Calculated properties

Task: estimate the r2SCAN+rVV10 result for atomic H adsorbed on Mo(110), with half a layer of O in threefold hollows (2×1) (surface coverage 0.89 /nm²).
Answer: surface deformation energy 0.04 eV, interaction term of the adsorption energy, with adsorbate and surface in their deformed geometries -2.84 eV, non-local van der Waals contribution to the adsorption energy -0.05 eV, zero-point energy change upon adsorption (ΔZPE) 0.17 eV and highest harmonic vibrational frequency of the adsorbate 1297 cm^-1

Task: estimate the PBEsol ΔSCF on r2SCAN+rVV10 geometries result for a C atom (bonded to 3 H and S) of intact adsorbed MeSO3H on uncovered (111) face of copper (at a coverage of 1.14/nm²) (remark: not checked against measurements).
Answer: core-level C 1s binding-energy shift (relative to C bonded to 3 H and S in gaseous MeSO3H, after adding the adsorbate-free surface's work function) -1.64 eV

Q: What does RPBE//rev-vdW-DF2 give for the β-Mo2N(001) surface reaction Mo(NH)F5(ad) + H(ad) → Mo(NH)F4(ad) + HF(ad) (Mo/N termination) (remark: this method puts whole depositions too far uphill)?
A: The energy of reaction with all species adsorbed separately is -0.74 eV.

Q: What does r2SCAN+rVV10 give for the etch step (*Ge)GeF3 + HCl(g) → *GeH + GeClF3(g) (HCl breaking the last Ge-Ge back bond; once the site has reacted with 2 HF) on dimerized Ge(100)-(2×1) with one terminal Ge-H bond per dimer atom (simulation box with 1.28 nm² in-plane area) (remark: may include the relief of strain in an etched pit; other bonds change too)?
A: The ZPE(separated products) − ZPE(separated reactants) is 0.01 eV.

Task: estimate the rev-vdW-DF2 result for RhCl(PF3)2(a) → RhCl(PF3)(a) + PF3(a) on Rh(111) precovered with 5.1 × 10¹⁴ C2H5/cm² (slab area 1.57 × 10⁻¹⁴ cm² per cell).
Answer: length of the breaking Rh-P bond in the transition state 2.84 angstrom, absolute value of the transition-state imaginary frequency, frozen slab 81 cm^-1, net Bader charge on the adsorbate in the activated complex -0.53 e and E_ZPE(TS) − E_ZPE(IS) -0.02 eV

Q: What does HSE06-D3(BJ)//r2SCAN+rVV10 give for the etch step (*N)2(*NH)SiCl + H2O(g) → (*N)2SiCl(OH)···*NH2 (H2O adding across the Si-N back bond (to *NH)) on NH2/NH-terminated β-Si3N4(0001) (6.0 NH2/nm², 6.0 NH/nm²) (simulation box with 1.50 nm² in-plane area) (remark: not checked against measurements)?
A: The energy change on adsorption of the intact reactant (negative if bound) is -0.39 eV and the reaction energy from separated reactants to product at the most favorable site found is 1.09 eV.

Q: What does PBEsol give for Ag in an interstitial position in CoSi2 [Fm-3m] (remark: not checked against measurements; may not be converged with the cell's size)?
A: The ΔEf relative to the most stable Ag site (Co-rich limit set by E_f = 0 for a native defect) is 0.70 eV, the ΔEf relative to the most stable Ag site (Si-rich limit set by E_f = 0 for a native defect) is 1.55 eV and the defect formation energy relative to the lowest-energy Ag site, with chemical potentials halfway between their extremes is 1.12 eV.

Task: estimate the r2SCAN result for polar orthorhombic (Pca21) HfO2 with Ti on 6.25% of the cation sites ((001) film at +2% biaxial strain, one quasi-random Hf30Ti2O64 cell, single domain, axis 1 the long one and 3 along the polarization as counted from fluorite) (remark: not checked against measurements).
Answer: d33,eff of a clamped film along the film normal -6.45 pm/V

Q: What does r2SCAN give for Re on Hf's site in monoclinic HfO2 [P21/c] (net spin 3 μB at charge -2 and 2 μB at charge -3, in a metastable form at charge -3) (remark: one charge is never the lowest (negative U); the spin is unsure; one charge would lose its carrier to a band; from an extrapolated curve; such values missed their lab check)?
A: The E_rel (q = -3, from the q = -2 geometry) is 0.73 eV and the S (q = -3, from the q = -2 geometry) is 28.

Task: estimate the r2SCAN on r2SCAN+rVV10 geometries result for intact adsorbed HNMe2 on bare amorphous InGaZnO4 (coverage 0.86 per nm²) (remark: one small patch, and a learned potential made the glass).
Answer: adsorbate-induced vacuum level shift relative to the adsorbate-free surface -0.94 eV

Task: estimate the ωB97M-V//r2SCAN+rVV10 result for the reaction ZnCl2* + THF(g) → ZnCl2(THF)* at a top Zn atom (originally bonded to 3 O) on ZnO(10-10) (wurtzite, P6_3mc, bare surface) (periodic surface cell, 1.34 nm² in area) (remark: not checked against measurements; a state may be metastable).
Answer: reaction energy of ligand uptake -1.02 eV

Q: What does PBEsol (partly with r2SCAN force constants) + T-matrix and Boltzmann transport give for a Ga substitutional on Al in zinc-blende AlP (electrically neutral, 1x10^20 defects/cc) (remark: the same calculation in r2SCAN missed its lab check)?
A: The κph at 300 K for a 20 nm phonon-boundary scattering length is 10.3 W/(m·K), the κph at 300 K for a 100 nm phonon-boundary scattering length is 21.0 W/(m·K) and the κph at 300 K for a 1000 nm phonon-boundary scattering length is 36.1 W/(m·K).